Crystal & Space group & Theory & Remark & Total magnetic moment per atom [μ_B/atom] \\
\hline
AgAlGeS4 & Pc & HSE06 & - & 0.00 \\
MgHg₈Zn₃S₁₂ & Fmm2 & r2SCAN & - & 0.00 \\
Cu₉Mg₂GaSn₄Te₁₆ & P4̄ & r2SCAN & - & 0.00 \\
La12Mo11O36 & P1 & r2SCAN+U & - & 0.00 \\
Zr₃Ti₄Al₁₃ & P4/mmm & r2SCAN & the magnetic order is undecided & 0.06 \\
RbBa₃BiZn₂Ge₃O₁₄ & P2₁ & r2SCAN & - & 0.00 \\
Gd₄IrTe₃ & I4̄3m & r2SCAN+rVV10 & - & 0.00 \\
sodium germanate & P3₁ & PBEsol & - & 0.00 \\